With DFT-PBEsol, we obtain for Ga2 Hg1 S2 Se2 in C2 an energy of formation of -0.54 eV per atom.
Calculations on potassium hydride (KH) in Fm3̄m with DFT (LDA) yield a calculated widest gap near the Fermi level of 3.052 eV and a calculated gap between filled and empty levels of 3.052 eV.
With TM, we obtain for In substituting for Cd (site 1 of 5) in Cd5HgS3Se3 in Cm (1 in 15) a calculated widest gap near the Fermi level of 0.651 eV and a calculated gap between filled and empty levels of 0.000 eV.
Calculations on a neutral Al-on-Co antisite (site 1 of 2) in Co2NiAl in I-4m2 (32-atom cell) with DFT-PBEsol yield a mean outward shift of the defect site's first shell of neighbours of 0.032 Å and a largest shift of a host atom of 0.098 Å.
With DFT-PBEsol, we obtain for BaPd2InGe in P4/nmm an energy of formation of -0.67 eV per atom.
With optPBE-vdW, we obtain for CsCl-type GdCu(110) (9.7 Å film) a work function of 3.27 eV.
With hybrid DFT (HSE06), we obtain for V substituting for Mo in β-HfMo2O8 in C2/c (1 in 8) a calculated widest gap near the Fermi level of 2.216 eV, a calculated gap between filled and empty levels of 2.216 eV, a net spin moment of the cell of 1 μB and a largest spin moment on one atom of 0.802 μB.
Calculations on Pb substituting for Si (site 3 of 3) in open-framework Si (Si24) in Cmcm (1 in 60) with GW (G0W0@PBEsol) yield a calculated widest gap near the Fermi level of 0.762 eV and a calculated gap between filled and empty levels of 0.762 eV. Experiment gives undoped Si (open-framework Si24, Cmcm) a band gap of 1.3 eV (quasidirect).
Calculations on a neutral H interstitial in InGa7Te2Se6 in P3m1 (48-atom cell, from the pure elements) with rVV10 yield a defect formation energy of 1.40 eV.
Calculations on substitutional Ni on the Cu site (4-fold site) in Cu7 O12 Sr1 in Im3̄ (1 in 14) with DFT (r2SCAN) yield a lattice constant a of 7.252 Å, a mean distance from the doped site to its 4 nearest neighbours of 1.855 Å and a change in volume per atom of -0.093 %.
Calculations on a (100)-cut slab of Au3 Mn1 (about 8 Å thick, with Cu for the outermost Au) with WC yield a work function of 3.63 eV.
With DFT (LDA), we obtain for Al1 Mn1 Pt2(110) in P4/mmm (4.0 Å film) (remark: not the ground state; doubtful) a spin polarisation near the Fermi level of -19.57 %.